Simulation summary

1. Mg3SnS4 (P4/mmm), +3.6% shear strain between [100] and [001]: r2SCAN (remark: without LO-TO splitting) maximum zone-center phonon frequency (no LO-TO splitting) 317 cm-1
2. LiVOsSn (F-43m): r2SCAN directionally averaged lattice thermal conductivity κ_L at room temperature 11.05 W/(m·K), κ_l,avg (300 K, no isotope scattering) 11.30 W/(m·K)
3. Ba2Sn3O8 (C2/m): rigid-ion Morse (force field) bulk modulus B_0 89 GPa
4. antifluorite Mg2C, +1.5% (001) biaxial strain: PBEsol mean atomic volume 13.7 Å^3/atom
5. Ta8Si3C (P422): PBEsol mean atomic volume 15.1 Å^3/atom
6. KInSi (P-6m2): PET-MAD-S 1.6 (machine-learned potential) mean atomic volume 30.9 Å^3/atom
7. Ag3PtCu2Al2 (Fmmm): HSE06 bulk modulus B_0 130 GPa
8. In5GaP4As2 (P1): r2SCAN+D3(BJ)-ATM (remark: doubtful: it includes the strain energy of another functional's geometry) enthalpy of formation -0.38 eV/atom
9. ScInSSe (R3m): r2SCAN hole effective mass m_h* harmonically averaged over directions 0.312 mₑ, Voigt–Reuss–Hill shear modulus 20.05 GPa, E_VRH 49.90 GPa, elastic stiffness c11 79.46 GPa, elastic stiffness c12 21.14 GPa
10. BeZnCd4Te6 (Cm): PBEsol electron effective mass 0.09 mₑ
11. BeMg3Se4 (I-42m): vdW-DF3-opt2 hole effective mass m_h* harmonically averaged over directions 0.471 mₑ
12. NiAu4Cu2 (I4/mmm): PBEsol density of states N(E) averaged over approximately E_F ± 0.2 eV 0.389 states/eV per atom, Voigt–Reuss–Hill shear modulus 51.04 GPa, E_VRH 138.4 GPa, elastic stiffness c11 242.0 GPa, elastic stiffness c12 121.0 GPa, elastic stiffness c13 141.2 GPa